r²SCAN+rVV10 predicts that NdScSb (space group I4/mmm) has a density of 6.32 g/cm³, an energy above competing phases of -50 meV/atom and a states at Fermi level of 0.88 per eV per atom.